{"compound": "the gas-phase ligand exchange TiI4 + Si2H6 → TiHI3 + SiH3SiH2I", "method": "transition-state theory with Eckart tunneling on r2SCAN-D4//ωB97X-D3(BJ)", "remark": "not checked against measurements", "base-10 logarithm of the limiting high-pressure rate constant k_∞ in cm³ molecule⁻¹ s⁻¹ at 100 °C": -29.9, "base-10 logarithm of the limiting high-pressure rate constant k_∞ in cm³ molecule⁻¹ s⁻¹ at 200 °C": -26.6, "base-10 logarithm of the limiting high-pressure rate constant k_∞ in cm³ molecule⁻¹ s⁻¹ at 300 °C": -24.4, "base-10 logarithm of the limiting high-pressure rate constant k_∞ in cm³ molecule⁻¹ s⁻¹ at 400 °C": -22.9}
{"compound": "bare Mo(110) slab", "system": "MoOCl4 adsorbed on a full inhibitor layer of bis(dimethylamino)dimethylsilane (bound by SiMe2(NMe2)2 → SiC6H17N2* + ½ H2; 2.0 per nm²), less one molecule per cell,, lateral cell area: 1.54 nm²", "method": "transition-state theory on optB88-vdW//r2SCAN+rVV10", "remark": "not checked against measurements; with estimated vibrations", "k_B T² d ln k_des/dT for molecular desorption at 400 °C [eV]": 5.90, "log10(k_des/s⁻¹) for molecular desorption at 250 °C": -39.3, "log10(k_des/s⁻¹) for molecular desorption at 400 °C": -26.6, "log10(k_des/s⁻¹) for molecular desorption at 550 °C": -18.6}
{"compound": "Al_3 on H-terminated Si(100)-(2×1), one H per dimer atom", "system": "lowest-energy configuration found, surface reaction allowed", "method": "PBEsol", "remark": "the same calculation in r2SCAN+rVV10 missed its lab check; it reacts with the surface, and a lower structure may well be missing", "cluster binding energy per atom vs. separated adatoms on the surface (positive = bound) [eV]": 0.81, "per-atom energy with the bulk metal as zero [eV]": 1.23, "average binding energy per atom of the supported cluster, free-atom reference (positive = bound) [eV]": 2.58}
{"compound": "Ni_ads on free-standing monolayer penta-PdSe2", "method": "r2SCAN+rVV10", "remark": "depends on the cell's size; not checked against measurements", "E^f[D^0] with fcc Ni as the Ni reservoir [eV]": 1.18}
{"compound": "B-tantalum pentoxide", "system": "interstitial palladium (Pd_i), at the chemical-potential limit giving the lowest formation energy, Δμ(Pd) = 0 eV (elemental reference)", "method": "r2SCAN with HSE06 band edges", "remark": "a lower state may be missing; an unsure finite-size correction; not checked against measurements", "defect formation energy at the valence band maximum (q = +4) [eV]": -6.78}
{"compound": "a-Al2O3 slab with 7.2 surface OH per nm²", "system": "reaction O-H* + Mo(PhEt)2 → O-Mo(PhEt)(PhEt·H)* (Mo(PhEt)2 = bis(ethylbenzene)molybdenum) at a full inhibitor layer of (dimethylamino)trimethylsilane (bound by SiMe3(NMe2) + H* → SiC3H9* + C2H7N; 2.7 per nm²), less one molecule per cell,, 1.11 nm² supercell, gas pressure 10 Pa", "method": "transition-state theory on HSE06-D3(BJ)//r2SCAN+rVV10", "remark": "not checked against measurements; crowded by its periodic images; one patch of a glass that a learned potential made; the slab has a lower form; with estimated vibrations", "Arrhenius parameter E_a for the rate constant from the adsorbed state at 250 °C [eV]": 1.88, "common logarithm of the forward reaction rate coefficient (per second, from the adsorbed state) at 250 °C": -5.9, "log₁₀ of the forward reaction rate per surface site (s⁻¹) at 250 °C, back reaction ignored": -11.1}
{"compound": "gaseous SiCl2(OtBu)⁺", "system": "singlet, cation of: (tert-butoxo)dichlorosilicon", "method": "ωB97X-D3(BJ)", "Si(center)–Cl(ligand) distance [angstrom]": 1.957, "r(Si-O) [angstrom]": 1.543, "Cl-Si-Cl bond angle [degrees]": 117, "smallest Cl–Si–O valence angle [degrees]": 118, "largest ∠Cl–Si–O [degrees]": 124}
{"compound": "polar Pca2₁ HfO2 containing Gd on 6.25% of cation sites together with compensating O-site vacancies on 1.56% of O sites", "system": "(111) film, -3% epitaxial strain, one Hf30Gd2O63 SQS supercell", "method": "r2SCAN+rVV10", "mean Born effective charge on Gd atoms [e]": 4.05, "mean Born effective charge on Hf atoms [e]": 5.18, "mean Born effective charge on O atoms [e]": -2.59}
{"compound": "the aqueous equilibrium [SiF3(OH)2]⁻ + H2O ⇌ [SiF3(OH)3]²⁻ + H⁺", "method": "r2SCAN-D4/SMD//B3LYP-D4 with no outer waters and a literature proton hydration energy", "remark": "the same calculation in ωB97M-V/SMD missed its lab check; the method's mean absolute error on like measurements is 4.0 log units", "ionisation constant pKa at 25 °C": 21.6}
{"compound": "hydroxylated α-cristobalite SiO2(101) surface with a single-silanol density of 4.9 OH/nm²", "system": "etch step (*O)3Si(OH) + HF(g) + HF(g) → (*O)2SiF(OH) + *OH + HF(g) (HF breaking the Si-O back bond, with a second HF as the proton's relay), lateral cell area of 1.63 nm²", "method": "ωB97M-V//r2SCAN+rVV10 with a CCSD(T) cluster correction", "remark": "not checked against measurements; a better way to the gas may need less", "E_des(product) [eV]": 0.52}
{"compound": "the gas-phase ion-pair formation e⁻ + AlH2(SiH3) → AlH2⁺ + SiH3⁻ + e⁻", "method": "B2GP-PLYP-D3(BJ)//ωB97X-D3(BJ)", "remark": "not checked against measurements", "thermodynamic threshold energy at 0 K [eV]": 8.73}
{"compound": "non-crystalline Si3N4 with 4.3 surface NH2 and 4.3 surface NH per square nanometer", "system": "reaction N-H* + Mo(C6H6)2 → N-Mo(C6H6)(C6H6·H)*, 1.16 nm² supercell, gas pressure 10 Pa", "method": "transition-state theory on ωB97M-V//r2SCAN+rVV10", "remark": "r2SCAN+rVV10 missed its lab check on sticking probabilities; a lower path may exist; an approximate top, which may be no true saddle; its edge-sharing tetrahedra may be unusually reactive; one patch of a glass that a learned potential made; the slab has a lower form", "common logarithm of the forward reaction rate coefficient (per second, from the adsorbed state) at 250 °C": -8.8}
{"compound": "unimolecular gas-phase decomposition of Hf(NH2)2 to Hf(NH2) + NH2", "method": "ωB97M-V//ωB97X-D3(BJ)", "remark": "not checked against measurements; the spin-orbit correction may lower a closed shell slightly too much", "BDE(0 K) [eV]": 4.42}
{"compound": "gas-phase dissociative electron attachment e⁻ + Hf(MeCp)2Me → Hf(MeCp)2⁻ + CH3", "method": "ωB97M-V//ωB97X-D3(BJ)", "remark": "not checked against measurements", "thermodynamic threshold energy at 0 K [eV]": 3.27}
{"compound": "aqueous conversion of [CuF(H2O)5]⁺ (octahedral, doublet) to [CuF(H2O)3]⁺ (square planar, doublet)", "system": "equation balanced using liquid H2O", "method": "LC-ωPBE-D3(BJ)/SMD//B3LYP-D4 with no outer waters", "remark": "not checked against measurements", "standard-state Gibbs free energy change (25 °C) [kJ mol⁻¹]": 1.8}
{"compound": "amorphous InZnO_x (In/Zn = 1/2)", "system": "O atom (bonded to 4 In; 2.68 Å from the defect) at an O vacancy holding one H (charge -1; as H on metal; the missing O was bonded to 1 In and 2 Zn; nearest metals Zn at 1.8 Å, Zn at 2.0 Å, In at 2.2 Å, In at 3.2 Å and Zn at 3.3 Å)", "method": "r2SCAN", "remark": "not checked against measurements; a learned potential made the glass; it may ionize in a larger cell; metals trap two of the electrons, and in HSE06 such forms are almost never as stable as charge +1; without the cell's charged background, about 0.2 eV higher per unit of positive charge; with the core hole its sign may differ", "initial-state O 1s core-level binding energy shift relative to the O average in the defect-free film [eV]": -0.17, "initial-state O 1s core-level binding energy shift relative to the same atom in the defect-free structure [eV]": -0.23}
{"compound": "wurtzite Al0.75Sc0.25N with carbon and oxygen impurities occupying 4.17% and 4.17% of the anion sublattice, respectively", "system": "cell and ions relaxed to zero stress, single Al36Sc12C2N44O2 SQS cell", "method": "HSE06", "piezoelectrically stiffened longitudinal sound velocity along the c axis [km/s]": 9.19}
{"compound": "gaseous AlF3(PMe3)", "system": "name: trifluoro(trimethylphosphine)aluminium", "method": "ωB97M-V//ωB97X-D3(BJ)", "E_cation(relaxed, weakly bound fragments) − E_cation(neutral geometry) [eV]": -1.57}
{"compound": "a-InGaZnO4 obtained at a quenching rate of 270 K ps⁻¹", "system": "O atom (neighbours In at 2.06 Å (which has 4 O), In at 2.09 Å (6 O), Zn at 2.14 Å (5 O); 3.47 Å from the defect) at an O vacancy holding one H (charge 0; as H on metal; the missing O was bonded to 1 In, 1 Ga and 1 Zn; nearest metals Zn at 1.7 Å, In at 2.1 Å, Ga at 2.5 Å, Zn at 3.2 Å and Zn at 3.5 Å)", "method": "r2SCAN", "remark": "a learned potential made the glass; this form is never the stable one in HSE06", "l = 0 component of the spin population in the atom's PAW augmentation sphere [electrons]": 0.007, "p component of the local spin magnetization in the PAW sphere [electrons]": 0.118}
{"compound": "interstitial O at the coincidence interface of NiAl(110) with O-terminated α-quartz SiO2(0001)", "system": "one solute atom per 1.74 nm², matched at 15:8 surface cells, rotated by 30°, SiO2 strained by 2.9% and 0.8%", "method": "r2SCAN", "remark": "not checked against measurements; an idealized interface, with no sites tried inside the SiO2; the partner has distorted; the fracture surfaces are metastable; the conductor would break within itself first; the bare oxygen-rich face may have a lower form", "free surface segregation energy, bulk NiAl interstitial site → NiAl fracture surface (negative when surface-bound) [eV]": -4.14}
{"compound": "the gas-phase dissociative ionization e⁻ + GeMe3(acac) → GeMe3 + acac⁺ (rearranged) + 2 e⁻", "system": "acac: acetylacetonato", "method": "PBE0-D3(BJ)//ωB97X-D3(BJ)", "remark": "not checked against measurements", "thermodynamic threshold energy at 0 K [eV]": 11.58}
{"compound": "[Hf(C6H5O7)(OH)(H2O)3] dissolved in water", "system": "capped trigonal prismatic, singlet, ligand bound by 1 alcohol O and 2 carboxyl O, protonated at carboxyl O; ligand, in any protonation state: citrate", "method": "ωB97M-V/SMD//B3LYP-D4 with 12 explicit outer waters", "total IAO charge on the outer water molecules [e]": 0.07}
{"compound": "bare rutile TiO2(110)", "system": "reaction Ti(OCH3)4* + 4 H* (on O) → Ti vacancy holding 4 H + Ti(OCH3)4(g) at a top Ti atom (originally bonded to 5 O), 1.15 nm² cell", "method": "r2SCAN+rVV10", "remark": "not checked against measurements; a state may be metastable; sensitive to the slab's thickness", "desorption energy of the etching product [eV]": 3.30}
{"compound": "TiN(111) with θ(O) = 1 at the next N sites and θ(H) = 1/3 on top of the O", "system": "pyridine adsorbed, lateral cell area: 0.93 nm²", "method": "r2SCAN+rVV10", "change in the cell's dipole moment on adsorption (positive if its positive end points outward) [e Å]": 0.32, "ΔWF upon adsorption [eV]": -0.63, "ZPE correction to the adsorption energy [eV]": 0.02, "harmonic-limit adsorption entropy at 250 °C, 1 bar [J/(mol K)]": -158}
{"compound": "pre-reactive complex in the gas-phase insertion reaction of SiH(CH3)3 with SiH2 to give CH3Si(CH3)2SiH3", "system": "total electron spin 0", "method": "PBE0-D3(BJ)//ωB97X-D3(BJ)", "remark": "not checked against measurements", "298 K enthalpy referenced to the isolated reactants [kJ mol⁻¹]": -85.6}
{"compound": "substitutional N at the O site in a-InGaZnO with In:Ga:Zn = 2:2:1", "system": "where the host O had bonds of 1.84 Å to Ga, 2.02 Å to Zn and 2.09 Å to In", "method": "DD-PBE0", "remark": "a learned potential made the glass; not checked against measurements, and a related check on crystals missed; a single hole may be bound too weakly; one site in one model", "E_CBM - E(0/+1) [eV]": 1.36, "E_CBM - E(−1/0) [eV]": 0.71, "E(0/+1) - E_VBM [eV]": 2.07, "E(−1/0) - E_VBM [eV]": 2.73}
{"compound": "Al2O3 on Al0.25Ga0.75N(0001)", "system": "O atom (bonded to 3 Al at 1.74 to 1.97 Å; 1.1 Å from the defect's centre; 4.7 Å into the amorphous Al2O3 from the interface at the N face (000-1) of Al0.25Ga0.75N) at an O vacancy (charge +2; 3.9 Å into the amorphous Al2O3 from the interface at the N face (000-1) of Al0.25Ga0.75N) in a stack", "method": "HSE06", "remark": "one small model of the interface; the glass has partly ordered; includes a wider rearrangement of the stack; atoms move off their sites", "IAO-derived net atomic charge q(O) in the ground state [e]": -0.89}
{"compound": "cuprite Cu2O", "system": "Er atom occupying a Cu lattice site", "method": "r2SCAN", "Q_Bader(Er), q = +2 [e]": 2.05, "Q_Bader(Er), q = +1 [e]": 2.03, "Q_Bader(Er), q = 0 [e]": 2.00}
{"compound": "solid Zr(C8H16NO)4 (C8H16NO has SMILES CC(C)N=C([O-])C(C)(C)C)", "system": "molecular crystal, space group Cc, 2 formula units per primitive cell", "method": "rev-vdW-DF2", "remark": "this method missed its lab check on differences between like compounds; melting and decomposition are ignored; this method overstates metal-organics' vapor pressures, on average over tenfold; this functional's sublimation energies depend on the pseudopotentials", "log10 of the vapor pressure in Pa at 25 °C": -9.4, "log10 of the vapor pressure in Pa at 200 °C": 0.8, "log10 of the vapor pressure in Pa at 250 °C": 2.5, "log10 of the vapor pressure in Pa at 300 °C": 3.8, "T_sub at a vapor pressure of 1 Torr [K]": 512}
{"compound": "wurtzite AlN doped with 8.33% La on the cation sites", "system": "(0001) layer biaxially strained by -1%, one quasi-random Al44La4N48 structure, one polar domain", "method": "r2SCAN+rVV10", "remark": "not checked against measurements", "piezoelectric coefficient e33 [C/m²]": 1.33, "piezoelectric coefficient e31 [C/m²]": -0.63, "piezoelectric coefficient e15 [C/m²]": -0.51, "e31,f [C/m²]": -1.05}
{"compound": "regular O atom near the interface of amorphous SiO2 on β-Ga2O3(-201)", "system": "5.8 Å into the amorphous SiO2 from interface 2, total charge +1, reaction: among the atoms of O-H, a step that breaks O-H and forms O-H", "method": "r2SCAN + transition-state theory with a kT/h prefactor", "remark": "one path at one site in one model; a more direct path may be much lower; not checked against measurements", "log₁₀ of the forward reaction rate (s⁻¹) including zero-point energy at 125 °C": -6.0, "log₁₀ of the forward reaction rate (s⁻¹) including zero-point energy at 400 °C": 2.0, "log10 of the ZPE-corrected reverse rate constant in s⁻¹ at 125 °C": -1.9, "log10 of the ZPE-corrected reverse rate constant in s⁻¹ at 400 °C": 4.4}
{"compound": "4H-SiC", "space_group": "P63mc", "system": "Cu on Si's site, 4H polytype, charge 0, spin 3/2, on the hexagonal site of Si, about C3v symmetry, nucleus: C with 3 Si at 1.86 Å and 1 Cu at 2.02 Å, 2.02 Å from the atom with the most spin", "method": "HSE06", "A(¹³C) principal value (smallest in magnitude) [MHz]": 11.4, "intermediate-magnitude principal value of the ¹³C hyperfine tensor [MHz]": 11.4, "¹³C hyperfine tensor eigenvalue with the largest absolute value [MHz]": 45.7, "core spin-polarisation contribution to the ¹³C Fermi contact term [MHz]": -14.5}